[DFT (PBEsol)] CuNiSb2 (space group #164): density of states within about 0.2 eV of the Fermi energy = 0.379 states/eV per atom, average Fermi velocity = 7.404 10⁵ m/s, ħω_p (directional average) = 6.315 eV, bare in-plane plasma frequency ωp,ab = 6.755 eV, ħω_p,c = 5.327 eV, direction-averaged resistivity scaling figure of merit (ρ0λ) = 11.08 10⁻¹⁶ Ω m²